Computed values

| compound | symmetry | functional | mean spin polarization of the phonon-limited electrical conductivity [%] | largest phonon-limited transport spin polarisation along any direction [%] | magnitude of the mean phonon-limited current spin polarization [%] | lowest principal resistivity ρ$_{min}$ at 300 K (phonon scattering only) [μΩ·cm] |
|---|---|---|---|---|---|---|
| Mn6Co5Ge | Cmmm | PBEsol | 14 | 18 | 14 | 19.02 |
| FeMnNi$_6$ | P4/mmm | PBEsol | 84 | 85 | 84 | 2.98 |